Computed values

* OH-terminated amorphous SiO₂ (4.1 OH nm⁻²), reaction O-H* + HfCp(NMe2)3 → O-Hf(C5H5)(NMe2)2* + HNMe2 (HfCp(NMe2)3 = (cyclopentadienyl)tris(dimethylamido)hafnium) at a full inhibitor layer of butanoic acid (bound by nPrCOOH + OH* → C4H7O2* + H2O; 3.4 per nm²), less one molecule per cell,, 1.45 nm² supercell, gas pressure 10 Pa: transition-state theory on ωB97M-V//r2SCAN+rVV10 (remark: not checked against measurements; from a constrained structure, not a true saddle; one patch of a glass that a learned potential made; the slab has a lower form; with estimated vibrations) log10[k(250 °C)/s⁻¹] for the adsorbed precursor state reacting 10.9, log10 of the rate constant of the reverse reaction in s⁻¹ at 250 °C 3.2, log10 of the reactive uptake coefficient at 250 °C 0.0
* amorphous Si3N4 with 4.3 NH2 and 4.3 NH per nm², carrying the product of Ru(chd)(CO)3 → Ru(chd)(CO)2* + CO, reaction Ru(chd)(CO)2* + H2 → RuH(CO)2(chd·H)* (and then RuC8H10O2 leaves to the gas), 1.16 nm² supercell, gas pressure 10 Pa: transition-state theory on optB88-vdW//r2SCAN+rVV10 (remark: not checked against measurements; its edge-sharing tetrahedra may be unusually reactive; one patch of a glass that a learned potential made; the slab has a lower form) log10[k(250 °C)/s⁻¹] for the adsorbed precursor state reacting 3.6
* OH-terminated amorphous HfO₂ (6.7 OH nm⁻²), reaction O-H* + HfCp(NMe2)3 → O-Hf(C5H5)(NMe2)2* + HNMe2 (HfCp(NMe2)3 = (cyclopentadienyl)tris(dimethylamido)hafnium) at a full inhibitor layer of butyl(dimethylamino)dimethylsilane (bound by SiMe2(nBu)(NMe2) + H* → SiC6H15* + C2H7N; 2.5 per nm²), 1.19 nm² supercell, gas pressure 10 Pa: transition-state theory on ωB97M-V//r2SCAN+rVV10 (remark: not checked against measurements; from a constrained structure, not a true saddle; one patch of a glass that a learned potential made; with estimated vibrations) log10[k(250 °C)/s⁻¹] for the adsorbed precursor state reacting -52.3